monoclinic SnPbSSe (Cm, monoclinic), (010) surface, 8.5 Å film by r2SCAN => ionization potential 5.30 eV
InHf₄C₂Sb, (11-20) thin film, about 8 Å thick (on the ordered crystal's own axes), with Bi for the outermost Sb by LDA => density of states within about 0.2 eV of the Fermi level 0.538 states/eV per atom
VOF (P41212) by r2SCAN+D3(BJ)-ATM => net magnetic moment 0.67 μB per atom
FeB₂ (iron boride), (10-10) thin film, about 10 Å thick by WC => net magnetic moment 0.09 μB per atom
SrCu2Si2 (I4/mmm) by r2SCAN => formation energy -0.38 eV per atom
Al5PSb4 (R3m), Cd substituting for Al (site 1 of 5), 1 in 20 by HSE06 => calculated widest gap near the Fermi level 1.286 eV, calculated gap between filled and empty levels 0.000 eV
GeP, Si incorporated on the P sublattice (SiP) in a sheet, 1 in 24 by HSE06 (remark: doubtful: a missing or small moment may come from starting with too little spin, or none) => substitution energy 1.77 eV
tetragonal Mn₄FeAl₅ intermetallic (P4/mmm, tetragonal) by PBEsol => lattice constant a 2.792 Å, lattice constant c 15.90 Å, density 5.497 g/cm³, mean distance to the nearest neighbour 2.519 Å, shortest distance between two atoms 2.422 Å